First-principles data

crystal & system & functional & Nb–Si interatomic distance [Å] & shortest niobium–fluorine distance [Å] \\
\hline
gaseous Nb(SiMe3)F4⁺ & doublet, rearranged, cation of: tetrafluoro(trimethylsilyl)niobium & ωB97X-D3(BJ) & 3.614 & 1.821 \\